hybrid DFT (HSE06) predicts that the CdMgSSe(110) surface (P4/mmm, tetragonal) (10.9 Å film) has an electron affinity of 4.5 eV. r2SCAN+D4 predicts that the (11-20) surface of In3GaAs4 (P3m1) (4.2 Å film) has an electron affinity of 3.5 eV. rVV10 predicts that a 2D sheet of Sn2S3Te (C2/m, monoclinic) (1 layer) has an electron affinity of 5.6 eV. TASK gives the TlBeCl3(001) surface (C2/m, monoclinic) (10.5 Å film) an electron affinity of 1.2 eV. DFT (PBEsol) gives the (11-20) surface of In3Al2N4As (R3m) (7.0 Å film) an electron affinity of 4.6 eV. DFT (PBEsol) gives the InSiO3(11-20) surface (P-31m, trigonal) (7.1 Å film) an electron affinity of 4.8 eV. DFT-LDA gives a (11-20)-cut slab of ZnKP (about 8 Å thick) an electron affinity of 2.7 eV. DFT (PBEsol) predicts that a (110)-cut slab of CoVAs (about 8 Å thick (on the ordered crystal's own axes), with Ir for the outermost Co) has an electron affinity of 4.8 eV.